{"formula": "thermal ALD of CuAl2 on Al/Cu-terminated θ-CuAl2(101) from Cu(P(CH3)3)(acac), then Al(CH3)3", "case": "doses: 10 Pa for 2 s then 100 Pa for 10 s, with 5 s purges, acac: acetylacetonate", "xc": "a mean-field microkinetic model on RPBE//rev-vdW-DF2 (worse than guessing on published processes)", "remark": "this model missed its lab check; growth from the precursor alone may be false; the precursor already loosens a ligand as it lands; the model has no sink for the precursor's carbon, so any that stays limits growth; saturation is unsure, as dense layers rebuild the surface; no growth of CuAl2, with solid C favoured; that may be false, as this functional puts deposition too far uphill; the co-reactant alone keeps depositing its own metal", "net Al gain per ALD cycle at a substrate temperature of 300 °C [atoms/nm²]": 0.29, "net Cu gain per ALD cycle at a substrate temperature of 300 °C [atoms/nm²]": 0.0091}
{"formula": "thermal ALD of NiAl on Al-terminated NiAl(100) from NiCp(NO), then Al(CH3)2Cl, then H2", "case": "doses: 10 Pa for 2 s then 100 Pa for 10 s then 100 Pa for 10 s, with 5 s purges", "xc": "a mean-field microkinetic model on rev-vdW-DF2 (worse than guessing on published processes)", "remark": "this model missed its lab check; growth from the precursor alone may be false; the precursor already loosens a ligand as it lands; the model has no sink for the precursor's carbon, so any that stays limits growth; saturation is unsure, as dense layers rebuild the surface; no growth of NiAl, with solid AlN favoured; that may be false, as this functional puts deposition too far uphill; not yet steady", "net Al gain per ALD cycle at a substrate temperature of 200 °C [atoms/nm²]": 0.00, "net Ni gain per ALD cycle at a substrate temperature of 200 °C [atoms/nm²]": 0.00}